DFT results

1. NaMnZr2F11 (space group C2/m): r2SCAN+U electron effective mass 6.30 m_e
2. AgCuBrCl2 (space group P-1): r2SCAN+rVV10 electron effective mass 16.00 m_e
3. Rb2Mn3S4 (space group Ibam): r2SCAN+rVV10 electron effective mass 5.20 m_e
4. K3Ag3CdBr8 (space group R-3m): r2SCAN+rVV10 electron effective mass 0.37 m_e
5. MoF5 (space group C2/m): r2SCAN+U+rVV10 electron effective mass 20.00 m_e
6. NiTeO4 (space group P21/c): r2SCAN+U electron effective mass 0.43 m_e
7. C7H5FO2 (space group P21/c): r2SCAN+rVV10 electron effective mass 3.50 m_e
8. Li2MnZrS4 (space group P2/m): DFT (r2SCAN) electron effective mass 0.57 m_e
9. Tl5Te2Br (space group I4/mcm): r2SCAN+rVV10 electron effective mass 0.24 m_e
10. MnWO3Cl2 (space group Cmcm): r2SCAN+U electron effective mass 1.60 m_e
11. Sr2SnO2Se2 (space group C2/m): DFT (r2SCAN) electron effective mass 1.10 m_e
12. anatase HfO2: DFT (r2SCAN) electron effective mass 0.64 m_e
13. Sb3AsS6 (space group Pmc21): r2SCAN+rVV10 electron effective mass 0.46 m_e
14. Fr3AlH6 (space group Fm-3m): DFT (r2SCAN) electron effective mass 0.40 m_e
15. FrGdZnTe3 (space group Cmcm): r2SCAN+rVV10 electron effective mass 1.60 m_e
16. C9H11Cl2NO2 (space group C2/m): r2SCAN+rVV10 electron effective mass 6.80 m_e
17. C19H18FNO (space group P21): r2SCAN+rVV10 electron effective mass 21.00 m_e
18. CsRbHgBr4 (space group P21/m): r2SCAN+rVV10 electron effective mass 0.53 m_e
19. CsSi3As3 (space group Pbam): r2SCAN+rVV10 electron effective mass 0.39 m_e
20. BaLaZnNbO6 (space group P1): DFT (r2SCAN) electron effective mass 2.80 m_e
21. C16H20Cl2N4O4 (space group C2): r2SCAN+rVV10 electron effective mass 3.90 m_e
22. KSeCN (space group P21/c): r2SCAN+rVV10 electron effective mass 0.93 m_e
23. CsAg2VO4 (space group I-42m): DFT (r2SCAN) electron effective mass 0.90 m_e
24. hexagonal LiZnSb: DFT (r2SCAN) electron effective mass 0.29 m_e
25. AlCrV2O6 (space group R3): r2SCAN+U electron effective mass 4.00 m_e
26. Cs2RbWF6 (space group Fm-3m): r2SCAN+U electron effective mass 0.47 m_e
27. CsLiRe2O8 (space group P-3m1): DFT (r2SCAN) electron effective mass 7.90 m_e
28. KInBr3 (space group P-3): r2SCAN+rVV10 electron effective mass 0.91 m_e
29. TbB3O6 (space group C2/c): DFT (r2SCAN) electron effective mass 2.20 m_e
30. Pb2VO2F5 (space group P-1): DFT (r2SCAN) electron effective mass 6.20 m_e
31. CaTe (space group P63/mmc): r2SCAN+rVV10 electron effective mass 0.43 m_e
32. SrHf(PO4)2 (space group P-3): DFT (r2SCAN) electron effective mass 1.10 m_e